Simulation summary

Task: estimate the HSE06 hybrid DFT result for a neutral C interstitial defect in InZn<sub>2</sub>Y<sub>2</sub> (P4/mbm) (30-atom cell).
Answer: N(E) within ~0.4 eV of E<sub>F</sub> 0.539 states/eV per atom

Q: What does HSE06+D3(BJ) give for a P atom occupying a Si lattice site (next to 1 Si and 3 Te) in Si<sub>2</sub>Te<sub>2</sub>I (P-1) (1 in 12) (remark: doubtful: it includes the strain energy of another functional's geometry)?
A: The substitution energy is 1.3 eV.